First-principles data

compound  symmetry  system  functional  remark  lowest phonon scattering resonance frequency (sharp or broad) from phase-shift analysis [THz]
alpha-GaN  -  substitutional Sb on the Ga site, charge state +1, 1 unpaired electron  PBEsol (partly with r2SCAN force constants) + T-matrix  not checked against measurements; the defect's scattering is probably a little low; a charged defect's resonance can depend on the cell's size; leaves out scattering by the defect's spin or reorientation  2.3
monoclinic HfO2  -  F at an interstitial site, in the q = -1 charge state  PBEsol (partly with r2SCAN force constants) + T-matrix  not checked against measurements; the defect's scattering is probably a little low; a charged defect's resonance can depend on the cell's size; the host's anharmonic force constants fit less well than usual  4.7
cubic InAs  F-43m  substitutional B on the In site, charge-neutral  HSE06 (partly with r2SCAN force constants) + T-matrix  not checked against measurements  2.8
beta-Si3N4  P63/m  Al at an interstitial site, in the q = +3 charge state  r2SCAN + T-matrix  not checked against measurements; the defect's scattering is probably a little low; a charged defect's resonance can depend on the cell's size; this method makes the pure crystal's conductivity far too high  4.0
alpha-Al2O3  -  substitutional As on the O site, net charge +5, off-centre As in the optimised geometry, akin to an interstitial with an adjacent vacancy  HSE06 (partly with r2SCAN force constants) + T-matrix  not checked against measurements; the defect's scattering is probably a little low; a charged defect's resonance can depend on the cell's size; rough, as an atom is too loosely held to be harmonic  1.6
diamond (C)  -  Co at an interstitial site, in the q = -1 charge state  r2SCAN + T-matrix  not checked against measurements  6.0
4H-SiC  P63mc  substitutional Mg on the Si site, polytype 4H, cubic (k) Si lattice site, charge state q = -2  HSE06 (partly with r2SCAN force constants) + T-matrix  not checked against measurements; the defect's scattering is probably a little low; a charged defect's resonance can depend on the cell's size  8.0
bixbyite In2O3  -  substitutional Mg on the In site, -1 charge state, on the C2 indium site  r2SCAN + T-matrix  not checked against measurements; the defect's scattering is probably a little low; a charged defect's resonance can depend on the cell's size  4.8
rock salt MgO  -  substitutional Sb on the Mg site, in the q = -1 charge state  PBEsol (partly with r2SCAN force constants) + T-matrix  not checked against measurements; the defect's scattering is probably a little low; a charged defect's resonance can depend on the cell's size  2.1
zinc blende GaAs  F-43m  Mo at an interstitial site, charge-neutral  r2SCAN + T-matrix  not checked against measurements  3.6
ZnInGaO4  R3m  Sb on Zn's site, ordered model, charge +2, 1 unpaired electron  r2SCAN + T-matrix  not checked against measurements; the defect's scattering is probably a little low; a charged defect's resonance can depend on the cell's size; leaves out scattering by the defect's spin or reorientation; the real, disordered material conducts heat much less well  1.6
B3 AlP  -  substitutional Cu on the Al site, in the q = -2 charge state  PBEsol (partly with r2SCAN force constants) + T-matrix  not checked against measurements; the defect's scattering is probably a little low; a charged defect's resonance can depend on the cell's size  2.8
diamond cubic Si  Fd-3m  Pb on Si's site, neutral  r2SCAN + T-matrix  not checked against measurements  2.0
alpha-BeO  -  substitutional In on the Be site, in the q = -1 charge state  r2SCAN + T-matrix  not checked against measurements; the defect's scattering is probably a little low; a charged defect's resonance can depend on the cell's size  3.3
w-AlN  -  substitutional C on the Al site, neutral, off-center C, 1 unpaired electron  HSE06 (partly with r2SCAN force constants) + T-matrix  not checked against measurements; leaves out scattering by the defect's spin or reorientation  6.5
zinc-blende InP  F-43m  Ge on In's site, charge +1  PBEsol (partly with r2SCAN force constants) + T-matrix  not checked against measurements; the defect's scattering is probably a little low; a charged defect's resonance can depend on the cell's size  2.8
rutile SnO2  P42/mnm  C on O's site, charge -1, 1 unpaired electron  PBEsol (partly with r2SCAN force constants) + T-matrix  not checked against measurements; the defect's scattering is probably a little low; a charged defect's resonance can depend on the cell's size; leaves out scattering by the defect's spin or reorientation  4.5
diamond-cubic Ge  Fd-3m  substitutional Ta impurity, net charge +1, off-centre Ta in the optimised geometry, akin to an interstitial with an adjacent vacancy  PBEsol (partly with r2SCAN force constants) + T-matrix  not checked against measurements; from a small supercell, whose images affect the defect strongly; the host's gap nearly or wholly closes in this functional; the force constants are rough; sensitive to a small gap between the defect's levels  1.1